DFT results

With r2SCAN, we obtain for CaLiP [P6_3/mmc, no. 194] a high-frequency dielectric constant ε∞ (r2SCAN) of 7.45. Calculations on ZrLuSb [P4/nmm, no. 129] with r2SCAN+rVV10 yield a mean atomic volume of 24 Å^3/atom. With r2SCAN, we obtain for Ga5Sc3O12 [Pm, no. 6] a calculated minimum vertical gap between the valence and conduction bands of 3.74 eV. Calculations on CaLi2C6P [P3m1, no. 156] with PBE yield a mean atomic volume of 12 Å^3/atom.